[optPBE-vdW] Pt₂Ru₄TaW (No. 139): ΔH_f = -0.31 eV per atom
[GGA-PBEsol] Al5PAs4 (Imm2): static ε_r = 11.3
[r²SCAN] Ru₃Ti₅ (No. 123) (remark: without LO-TO splitting): top zone-centre optical mode = 345 1/cm
[LDA] CdHg₄S₂Se₃ (No. 160) (remark: doubtful: it includes the strain energy of another functional's geometry): ΔH_f = -0.26 eV per atom
[r²SCAN] La₄O₄STe (No. 65), ε_biax = +1.6% in the (100) plane, all other strains zero: elastic strain energy = 5.637 meV/atom, mean biaxial stress (tension positive) = 2.564 GPa
[PET-OMat-S (machine-learned potential)] FeGe₂LaMn (No. 119) (remark: without LO-TO splitting): top zone-centre optical mode = 274 1/cm
[WC] D022 Al₃V (No. 139), ε_biax = +1% in the (110) plane, all other strains zero: average DOS within approximately ±0.2 eV of the Fermi level = 0.255 states/eV per atom, average band velocity magnitude at E_F = 1.987 10⁵ m/s
[BLYP] MnTa₂Ti₂ (No. 69): average DOS within approximately ±0.4 eV of the Fermi level = 1.022 states/eV per atom
[HSE06] AgAsKRb (No. 11): average distance from As to its 2 nearest neighbors = 2.548 angstrom
[HSE06] Ca₂F₂S (No. 139): calculated VBM–CBM gap = 4.40 eV
[WC] In4AsPBi2 (I-4): maximum zone-centre vibrational frequency of the computational cell = 293.9 1/cm, energy relative to the composition-weighted average of In₂AsBi and In₂PBi in their I4̄2d forms = 0.461 meV/atom
[GGA-PBEsol] sphalerite-type CdSe, -0.8% axial strain in the [111] direction (remark: without LO-TO splitting): top zone-centre optical mode = 169 1/cm; vs experimental value: unstrained CdSe (zincblende, F-43m): zone-centre TO phonon 169 cm⁻¹ (300 K)
[HSE06] Na₄SSe₃ (No. 156): maximum zone-centre vibrational frequency of the computational cell = 368.0 1/cm, energy relative to the composition-weighted average of NaSe and NaS in their P63/mmc forms = 6.720 meV/atom
[MS0] Ba₂Mn₂O₈Sr (No. 166): net spin moment = 0.31 μ_B/atom
[PET-OMat-S (machine-learned potential)] L12 AgPt₃ (No. 221), +0.8% axial strain in the [001] direction (remark: without LO-TO splitting): top zone-centre optical mode = 186 1/cm
[GGA-PBEsol] NbPd₃Ta (No. 63): ΔH_f = -0.35 eV per atom
[EV93] AsNiSb (No. 14): calculated VBM–CBM gap = 0.00 eV
[SevenNet-0 (machine-learned potential)] NiPd₅ (No. 123): lowest optical phonon frequency at Γ (imaginary shown as negative) = 67.31 1/cm
[HSE06] CaF₆LiSc (No. 143) (remark: doubtful): harmonic average of the effective mass of holes over crystal directions = 3.799 m_0
[r²SCAN] Fe₂O₅Sr₃ (No. 71): net spin moment = 0.74 μ_B/atom
[LDA (VWN)] MoRhTa₆ (No. 65): average DOS within approximately ±0.2 eV of the Fermi level = 0.677 states/eV per atom
[AM05] CdInRh₂ (No. 123) (remark: without LO-TO splitting): top zone-centre optical mode = 197 1/cm
[HSE06] BeCu2SiS4 (I-42m): calculated VBM–CBM gap = 2.77 eV
[r²SCAN] MgAl2ZrO6 (P-3m1): V/N = 10.6 Å³ per atom